Within r²SCAN+U, Ba₂MnCrO₆ in C2/m, #12 is found to have a site-resolved magnetic moment (Mn) of 2.51 μ_B and a site-resolved magnetic moment (Cr) of -1.56 μ_B.
Rb3Ba2UO6 in C2/m was studied in r²SCAN+U, where its site-resolved magnetic moment (U) equals 0.91 μ_B.
VPdCu in P4/nmm, #129 was studied in r2SCAN meta-GGA, where its site-resolved magnetic moment (V) equals 0.50 μ_B.
BaGaAl in P-6m2 was studied in r2SCAN meta-GGA, where its site-resolved magnetic moment (Ga) equals -0.07 μ_B and its site-resolved magnetic moment (Al) equals 0.07 μ_B.
Within r2SCAN meta-GGA, FeNiZn in I4mm, #107 is found to have a site-resolved magnetic moment (Fe) of 2.86 μ_B, a site-resolved magnetic moment (Ni) of 0.50 μ_B and a site-resolved magnetic moment (Zn) of -0.06 μ_B.
Hf₂VPt in P4/mmm, #123 was studied in r2SCAN meta-GGA, where its site-resolved magnetic moment (Hf) equals -0.03 μ_B and its site-resolved magnetic moment (V) equals 1.82 μ_B.
Within r²SCAN+rVV10, francisite-type BiCu₃O₂(SeO₃)₂I is found to have a site-resolved magnetic moment (I) of 0.04 μ_B.
MnPd₆Au₂ in C2/m, #12 was studied in r2SCAN meta-GGA, where its site-resolved magnetic moment (Mn) equals 4.24 μ_B and its site-resolved magnetic moment (Au) equals 0.04 μ_B.
Ba₂SrNbO₆ in P2₁/c, #14 was studied in r2SCAN meta-GGA, where its site-resolved magnetic moment (Nb) equals -0.03 μ_B.
Ta₄Cr₂C₃As₃ in C2/c, #15 was studied in r2SCAN meta-GGA, where its site-resolved magnetic moment (Cr) equals 2.31 μ_B.
Within r2SCAN meta-GGA, VCr₅Mn₆ in Cmmm, #65 is found to have a site-resolved magnetic moment (V) of -2.02 μ_B.
Within r2SCAN meta-GGA, Sr8InGa2 in C2/m is found to have a site-resolved magnetic moment (In) of -0.16 μ_B and a site-resolved magnetic moment (Ga) of -0.06 μ_B.
Within r2SCAN meta-GGA, GdNi2Ir3 in P6/mmm is found to have a site-resolved magnetic moment (Gd) of 7.03 μ_B, a site-resolved magnetic moment (Ni) of -0.05 μ_B and a site-resolved magnetic moment (Ir) of -0.06 μ_B.
Within r²SCAN+U, LaCo₂CmO₆ in Pmc2₁, #26 is found to have a site-resolved magnetic moment (Co) of 0.10 μ_B.
Within r²SCAN+rVV10, Na₂NbI₆ in R3̄, #148 is found to have a site-resolved magnetic moment (Nb) of 0.80 μ_B.
ordered Sr₀.₈₇₅Ca₀.₁₂₅ in Fm3̄m, #225 was studied in r2SCAN meta-GGA, where its site-resolved magnetic moment (Ca) equals 0.07 μ_B.
LaCoZn₃ in P2₁/m, #11 was studied in r2SCAN meta-GGA, where its site-resolved magnetic moment (La) equals -0.05 μ_B and its site-resolved magnetic moment (Co) equals 1.73 μ_B.
Within r2SCAN meta-GGA, Ca₂Mg₂NiAs₃ in P6₃/mmc, #194 is found to have a site-resolved magnetic moment (Ni) of 0.38 μ_B.
Bi3CmRu4O14 in R-3m was studied in r2SCAN meta-GGA, where its Cm local moment m_Cm equals 6.26 μ_B.
FeV₃O₈ in C2, #5 was studied in r²SCAN+U, where its site-resolved magnetic moment (Fe) equals 3.76 μ_B.
Within r²SCAN+U, RaV₂(P₂O₇)₂ in P1̄, #2 is found to have a site-resolved magnetic moment (V) of 1.54 μ_B.
Within r²SCAN+U, NiIr₃O₆ in P2/m, #10 is found to have a site-resolved magnetic moment (Ni) of 1.67 μ_B.
Within r2SCAN meta-GGA, Fe₃Ni₄Al in I4/mmm, #139 is found to have a site-resolved magnetic moment (Ni) of 0.68 μ_B and a site-resolved magnetic moment (Al) of -0.07 μ_B.
Within r²SCAN+U, KUCl4 in C2/c is found to have a site-resolved magnetic moment (U) of 2.63 μ_B.
Cs₃AgCa₂F₉ in C2/m, #12 was studied in r2SCAN meta-GGA, where its site-resolved magnetic moment (Ag) equals 0.59 μ_B.
Within r2SCAN meta-GGA, CrAu₈ in I4/mmm, #139 is found to have a site-resolved magnetic moment (Cr) of 3.85 μ_B.
Ni₃Ir₂Pt₂ in C2/m, #12 was studied in r2SCAN meta-GGA, where its site-resolved magnetic moment (Ir) equals 0.46 μ_B and its site-resolved magnetic moment (Pt) equals 0.30 μ_B.
TlBeMnTe3 in Cmcm was studied in r²SCAN+rVV10, where its site-resolved magnetic moment (Mn) equals 4.11 μ_B.
Within r2SCAN meta-GGA, CaEuTi₂N₄ in Pmm2, #25 is found to have a site-resolved magnetic moment (Eu) of 6.55 μ_B.
Within r2SCAN meta-GGA, Ni₃Pt₂Cu₂ in C2/m, #12 is found to have a site-resolved magnetic moment (Pt) of 0.25 μ_B.
ordered MnAs₀.₇₅P₀.₂₅ in Pmm2, #25 was studied in r2SCAN meta-GGA, where its site-resolved magnetic moment (P) equals -0.16 μ_B.
InPaV2O8 in I-4 was studied in r2SCAN meta-GGA, where its site-resolved magnetic moment (Pa) equals 0.12 μ_B.